First-principles data

According to VASP (PBEsol with hybrid band edges), ZnTe, doped with 10^19.42 cm⁻³ Na and 10^20.7 cm⁻³ S, grown at 770 °C with anion share 0.96 has a log10 of the holes per cm³ of 18.30, an acceptor level of 0.0447 eV, a log10 of the compensating charge per cm³ of 18.98 and a supersaturation of 0.114 eV.
According to r²SCAN, Ge4La3Rh4 (space group I4/mmm) has a volume of 20.6 Å³ per atom.
At the r²SCAN level, CsHO (space group Pnma) shows a volume of 20.4 Å³ per atom.
At the evGW0 level, BCl3IK (space group Cm) shows a computed band gap of 7.77 eV.
At the GGA-PBE level, AuSiY (space group P6_3mc) shows a density of 8.37 g/cm³, an energy above competing phases of -71 meV/atom, a cohesive energy of 4.78 eV/atom and a states at Fermi level of 0.45 per eV per atom.
According to r²SCAN, Ba3Cu2Ni (space group P6_3/mmc) has a computed band gap of 0.00 eV.
At the r²SCAN+rVV10 level, a (110) slab of CPbY3 (space group Pm-3m) shows a work function of 2.79 eV.
According to our DFT code (r²SCAN), GaAs, doped with 10^19.6 cm⁻³ Be, grown at 850 °C with anion share 0.58 has a log10 of the holes per cm³ of 19.60, an acceptor level of 0.0202 eV, a log10 of the solubility per cm³ of 20.75 and a supersaturation of -0.640 eV.
At the r²SCAN level, Ta6CN2 (space group P-31m) shows a density of 15.46 g/cm³, an energy above competing phases of 13 meV/atom, a cohesive energy of 8.12 eV/atom and a states at Fermi level of 0.30 per eV per atom.
At the DFT code (PBE, five facets) level, Cu3Au-type Ir3V at V richness 0.89 shows a mean surface energy of 2.71 J/m², a share of {100} facets of 11.0 %, a share of the leading facets of 56.2 % and a spread of the work function of 400 meV.
According to VASP (r²SCAN) with the Fermi model, a doped Ge layer (d = 60 nm, N_As = 1.5×10²⁰ cm⁻³) on a substrate with N_Ga = 1×10¹⁸ cm⁻³ after t = 70 s at T = 750 °C has an active dopant at the surface of 1.84 10¹⁹ cm⁻³.
According to r²SCAN, Co2P2Th (space group I4/mmm) has a formation energy of -1.01 eV per atom.